DFT results

hybrid DFT (HSE06) run on hexagonal La2O3 in P-3m1, Hf on La's site next to a vacancy of O, charge 0, spin 1/2, on the O site with 4 La at a mean 2.39 Å, about Cs symmetry, nucleus: La with 7 O at 2.37 to 2.78 Å, 3.86 Å from the atom with the most spin (remark: hardly checked against measurements for such a metal; this charge is never the stable one; the orbital term is left out, and may be large; the isotropic part lacks core polarization) finished: smallest-magnitude principal value of the HFC tensor A(¹³⁹La) = -5.02 MHz, intermediate-magnitude principal value of the ¹³⁹La hyperfine tensor = -11.0 MHz, largest-magnitude principal value of the ¹³⁹La hyperfine tensor = -12.5 MHz